Computed values

HfRhSn intermetallic in P-62c, neutral Sn-on-Rh antisite defect (10-fold site), 36-atom simulation cell / HSE06 / density of states within about 0.4 eV of the Fermi level 0.267 states/eV per atom
Mg4Ag3Ge in R-3m, (11-20) surface, 4.7 Å film / r2SCAN / mean distance to the nearest neighbour 2.793 Å / distance between the film's outermost nuclei 2.609 Å / shortest distance between two atoms 2.780 Å